formula; symmetry; theory; result
hexagonal La5Ge3; P6_3/mcm; r2SCAN; "⟨V_Bader⟩(La) 27.2 Å^3; ⟨V_Bader⟩(Ge) 35.5 Å^3"
rhombohedral Cs3Ac3PuO8; R-3m; r2SCAN; effective electron mass in the c direction 20 m_e
monoclinic GeN2Br2; C2/m; r2SCAN+rVV10; CBM effective mass 0.46 m_e
orthorhombic YPd2Au5; Pbam; r2SCAN; "CIE 1976 lightness 78; a* 1; b* value 5; chroma in the CIE L*a*b* colour space 5"
rhombohedral NiPtTe3; R-3m; r2SCAN+rVV10; average volume per atom 23 A^3/atom
orthorhombic Ta7Mo5; Cmmm; r2SCAN; "elastic constant C44 63.1 GPa; elastic constant C55 69.0 GPa; elastic constant C66 62.6 GPa"
orthorhombic LaIr2In5; Immm; r2SCAN; "avg. Bader charge (La) 1.63 e; avg. Bader charge (Ir) -1.50 e; avg. Bader charge (In) 0.27 e"
tetragonal HfFeGe2; P4/nmm; r2SCAN; net magnetization 0.0 μB per atom